Computed values

Au2CdPa [No. 225] | r2SCAN (remark: the magnetic order is undecided) | largest atomic moment 0.58 μB | magnetisation 0.00 T | size of the spin polarisation at Fermi level 0.0 % | lead of parallel spins over the best other order -2 meV per magnetic atom
In3Ni2 [No. 164] | isotropic Eliashberg theory in PBEsol | superconducting temperature by isotropic Eliashberg theory 0.0 K